Relaxed structures from a DFT study of vanadium (V, which isn't a vacancy) on Si's site next to a vacancy of Si in SiC (P63mc); 4H polytype, on the hexagonal site of Si and the quasi-cubic site of Si

They can include metastable forms, forms that only their symmetry keeps from distorting, and reference structures, such as a clean host or a free molecule. Many lattices were held, and may come from another functional. Learned potentials proposed many of the starting structures, and made any amorphous part.

A supercell with the defect (80 C, 78 Si and 1 V atoms, charge -1, net moment 2 μB), relaxed in HSE06:
159
Lattice="-6.1558 10.6622 0 7.6948 -2.6655 -10.0772 -12.3116 -5.3311 0" pbc="T T T"
Si 1.525 -2.653 -10.069
Si -1.54 -2.634 -10.074
Si -3.074 0.003 -10.076
Si -4.591 2.649 -10.074
Si -3.073 5.313 -10.069
C -6.158 -5.33 -8.189
C -3.083 -5.33 -8.194
C -7.694 -2.663 -8.193
C -4.615 -2.663 -8.193
C -1.536 -2.657 -8.189
C 4.617 -2.664 -8.187
C 1.543 -2.645 -8.172
C -9.233 0 -8.19
C -6.154 0.002 -8.193
C -3.074 0.004 -8.187
C 0.002 0.005 -8.186
C 3.078 0.003 -8.191
C -10.772 2.667 -8.19
C -7.698 2.663 -8.194
C -4.609 2.666 -8.189
C -1.535 2.667 -8.186
C 1.539 2.668 -8.192
C -6.163 5.328 -8.17
C -3.059 5.326 -8.172
C 0.004 5.332 -8.187
Si -4.619 -6.217 -7.559
Si -6.155 -3.551 -7.558
Si -3.074 -3.552 -7.562
Si 0.007 -3.551 -7.564
Si -7.692 -0.887 -7.558
Si -4.615 -0.886 -7.556
Si -1.538 -0.884 -7.553
Si 4.615 -0.887 -7.558
Si -9.234 1.777 -7.559
Si -6.154 1.781 -7.562
Si -3.075 1.778 -7.553
Si 0.001 1.779 -7.557
Si 3.078 1.778 -7.563
Si -7.699 4.442 -7.562
Si -4.612 4.449 -7.564
Si 1.541 4.443 -7.559
Si -3.079 7.109 -7.558
Si -0.001 7.109 -7.559
Si 1.54 -0.88 -7.549
Si -1.532 4.442 -7.548
C -7.695 -6.218 -5.663
C -9.237 -3.554 -5.676
C -6.156 -3.552 -5.669
C -3.075 -3.555 -5.679
C -10.771 -0.887 -5.663
C -7.695 -0.887 -5.669
C -4.616 -0.886 -5.67
C -1.539 -0.885 -5.659
C 1.538 -0.882 -5.655
C -12.312 1.778 -5.662
C -9.235 1.778 -5.666
C -6.157 1.782 -5.68
C -3.078 1.778 -5.66
C -0.001 1.779 -5.661
C -10.774 4.444 -5.665
C -7.701 4.441 -5.664
C -4.615 4.442 -5.663
C -1.534 4.442 -5.654
C -6.157 7.112 -5.663
C -3.078 7.11 -5.66
Si -9.232 -5.324 -5.038
Si -6.153 -5.324 -5.042
Si -10.769 -2.664 -5.04
Si -7.684 -2.657 -5.034
Si -4.623 -2.657 -5.026
Si -1.543 -2.665 -5.037
Si -12.308 0.001 -5.037
Si -9.227 0.002 -5.042
Si -6.153 -0.007 -5.025
Si -3.083 -0.001 -5.034
Si -0.001 0.003 -5.035
Si -13.85 2.669 -5.039
Si -10.77 2.669 -5.041
Si -7.69 2.664 -5.039
Si -4.621 2.664 -5.037
Si -1.54 2.665 -5.035
Si -9.234 5.338 -5.039
Si -6.158 5.332 -5.046
Si -3.078 5.331 -5.04
Si -4.619 7.999 -5.04
C -7.835 -2.745 -3.199
C -4.504 -2.728 -3.203
C -9.237 0.01 -3.156
C -6.155 0.124 -3.202
C -10.773 2.666 -3.152
C -12.306 5.325 -3.155
C -6.157 5.33 -3.152
C -9.235 -5.343 -3.149
C -10.785 -2.661 -3.149
C -12.311 0.002 -3.147
C -3.074 0.003 -3.147
C 0.002 0.003 -3.146
C -13.848 2.665 -3.148
C -7.7 2.669 -3.15
C -4.61 2.67 -3.147
C -1.542 2.666 -3.147
C -9.233 5.325 -3.149
C -3.076 5.334 -3.149
C -7.684 8.003 -3.147
C -4.615 7.994 -3.15
Si -10.768 -4.438 -2.524
Si -7.676 -4.45 -2.534
Si -12.317 -1.775 -2.52
Si -9.232 -1.756 -2.535
Si -3.1 -1.776 -2.523
Si -13.85 0.89 -2.521
Si -10.769 0.893 -2.522
Si -7.68 0.866 -2.523
Si -4.629 0.867 -2.524
Si -1.543 0.887 -2.52
Si -15.389 3.55 -2.521
Si -6.156 3.549 -2.526
Si -12.306 3.555 -2.522
Si -9.232 3.556 -2.522
Si -3.08 3.555 -2.522
Si -10.783 6.243 -2.523
Si -7.697 6.224 -2.526
Si -4.619 6.218 -2.524
Si -6.153 8.886 -2.522
C -10.768 -4.439 -0.627
C -12.322 -1.777 -0.623
C -9.295 -1.714 -0.645
C -13.852 0.888 -0.626
C -10.779 0.902 -0.625
C -7.697 0.901 -0.624
C -4.621 0.886 -0.623
C -1.541 0.887 -0.622
C -15.393 3.547 -0.625
C -12.304 3.542 -0.625
C -9.231 3.555 -0.623
C -6.155 3.557 -0.625
C -3.08 3.553 -0.624
C -13.827 6.135 -0.644
C -10.763 6.211 -0.624
C -7.691 6.221 -0.625
C -4.617 6.218 -0.626
C -9.237 8.883 -0.622
C -6.154 8.886 -0.623
C -6.17 -1.786 -0.382
V -7.683 -2.659 -0.107
Si -10.784 -2.664 0
Si -12.313 0.002 -0.002
Si -3.087 -0.005 -0.003
Si -0.002 0 -0.004
Si -13.849 2.663 -0.002
Si -7.694 2.67 -0.004
Si -4.621 2.66 -0.006
Si -1.547 2.664 -0.002
Si -15.394 5.321 -0.001
Si -9.229 5.33 -0.004
Si -6.157 5.331 -0.005
Si -3.08 5.33 -0.004
Si -7.699 7.997 -0.005
Si -4.621 7.992 -0.002

A supercell with the defect (80 C, 78 Si and 1 V atoms, charge -1), relaxed in HSE06:
159
Lattice="-6.1558 10.6622 0 7.6948 -2.6655 -10.0772 -12.3116 -5.3311 0" pbc="T T T"
Si 0.003 -5.339 -10.074
Si -3.081 0.007 -10.075
Si -1.547 2.672 -10.071
Si -3.079 5.322 -10.073
Si -4.619 2.665 -10.021
C -7.859 2.754 -8.257
C -6.153 -5.328 -8.187
C -3.077 -5.325 -8.187
C -7.703 -2.679 -8.188
C -4.607 -2.673 -8.189
C -1.533 -2.663 -8.186
C 1.539 -2.664 -8.192
C 4.615 -2.659 -8.189
C -6.161 -0.201 -8.246
C -9.246 0 -8.192
C -3.065 0.006 -8.191
C 0.006 0.002 -8.189
C 3.078 -0.004 -8.19
C -10.787 2.665 -8.187
C -4.552 2.704 -8.216
C -1.525 2.662 -8.183
C 1.544 2.665 -8.187
C -6.15 5.333 -8.187
C -3.078 5.346 -8.185
C -0.005 5.333 -8.19
Si -4.613 -6.22 -7.56
Si -3.07 -3.555 -7.559
Si 0.005 -3.561 -7.562
Si -6.153 -3.549 -7.561
Si -7.725 -0.893 -7.564
Si -4.587 -0.88 -7.567
Si -1.535 -0.882 -7.561
Si 1.539 -0.892 -7.562
Si 4.618 -0.887 -7.561
Si -9.24 1.769 -7.552
Si -3.126 1.803 -7.576
Si -0.001 1.78 -7.562
Si 3.074 1.769 -7.559
Si -7.675 4.442 -7.554
Si -4.623 4.386 -7.576
Si -1.551 4.439 -7.566
Si 1.529 4.442 -7.561
Si -3.08 7.105 -7.563
Si -0.01 7.108 -7.561
C -7.694 -6.219 -5.665
C -9.239 -3.563 -5.663
C -3.069 -3.563 -5.663
C -6.156 -3.549 -5.665
C -10.796 -0.888 -5.664
C -7.786 -0.915 -5.681
C -4.532 -0.912 -5.681
C -1.518 -0.89 -5.663
C 1.543 -0.893 -5.665
C -12.32 1.778 -5.663
C -9.253 1.777 -5.659
C -3.065 1.777 -5.666
C 0.004 1.776 -5.663
C -10.774 4.445 -5.664
C -7.691 4.434 -5.662
C -4.618 4.433 -5.666
C -1.546 4.444 -5.665
C -6.154 7.101 -5.664
C -3.081 7.107 -5.664
C -6.166 1.75 -5.437
V -6.158 0.009 -5.137
Si -6.154 -5.329 -5.04
Si -7.702 -2.675 -5.035
Si -4.609 -2.674 -5.035
Si -1.531 -2.667 -5.041
Si -9.269 0.009 -5.033
Si -3.042 0.015 -5.039
Si 0.011 0.001 -5.043
Si 3.079 -0.005 -5.039
Si -10.784 2.67 -5.038
Si -7.716 2.656 -5.027
Si -4.6 2.657 -5.044
Si -1.537 2.668 -5.046
Si 1.536 2.667 -5.042
Si -9.228 5.323 -5.038
Si -6.149 5.32 -5.044
Si -3.087 5.325 -5.048
Si -0.015 5.333 -5.042
Si -4.617 7.992 -5.042
Si -1.544 7.997 -5.041
C -9.232 -5.332 -3.151
C -10.77 -2.662 -3.154
C -7.696 -2.669 -3.15
C -4.613 -2.666 -3.153
C -12.312 0.002 -3.152
C 0.003 0 -3.153
C -13.85 2.668 -3.152
C -1.534 2.668 -3.15
C -12.309 5.334 -3.154
C -9.232 5.33 -3.152
C -6.155 5.331 -3.15
C -3.077 5.332 -3.153
C -7.693 7.997 -3.151
C -4.617 7.996 -3.151
C -9.239 0.003 -3.146
C -6.155 -0.007 -3.129
C -3.071 0.003 -3.149
C -10.776 2.669 -3.149
C -7.71 2.677 -3.134
C -4.604 2.676 -3.141
Si -10.771 -4.44 -2.525
Si -7.69 -4.444 -2.514
Si -12.309 -1.774 -2.521
Si -9.231 -1.775 -2.518
Si -6.153 -1.782 -2.522
Si -3.076 -1.775 -2.52
Si -13.851 0.889 -2.525
Si -10.775 0.893 -2.516
Si -7.693 0.897 -2.525
Si -4.615 0.898 -2.528
Si -1.534 0.892 -2.519
Si -15.388 3.554 -2.52
Si -12.312 3.561 -2.514
Si -9.239 3.561 -2.509
Si -6.153 3.554 -2.522
Si -3.072 3.558 -2.516
Si -10.767 6.221 -2.516
Si -7.693 6.218 -2.52
Si -4.615 6.218 -2.521
Si -6.154 8.886 -2.521
C -10.775 -4.439 -0.638
C -12.306 -1.775 -0.624
C -9.23 -1.775 -0.624
C -6.154 -1.781 -0.623
C -13.848 0.885 -0.636
C -10.771 0.892 -0.622
C -7.695 0.891 -0.623
C -4.613 0.89 -0.625
C -1.535 0.891 -0.623
C -15.387 3.554 -0.627
C -12.309 3.559 -0.625
C -9.235 3.559 -0.618
C -6.153 3.555 -0.624
C -3.072 3.556 -0.62
C -13.845 6.22 -0.628
C -10.768 6.222 -0.64
C -7.692 6.22 -0.624
C -4.614 6.221 -0.624
C -9.232 8.888 -0.625
C -6.154 8.887 -0.626
Si -12.308 -5.329 -0.001
Si -13.846 -2.664 0
Si -10.768 -2.668 -0.001
Si -15.386 0.002 -0.002
Si -12.31 0.002 -0.004
Si -9.233 0.001 -0.001
Si -6.155 -0.003 -0.007
Si -3.077 0 -0.003
Si -13.844 2.676 -0.008
Si -7.696 2.668 -0.002
Si -4.615 2.665 -0.004
Si -15.377 5.331 -0.01
Si -6.155 5.332 -0.001
Si -7.697 7.997 -0.003
Si -4.615 8 -0.004
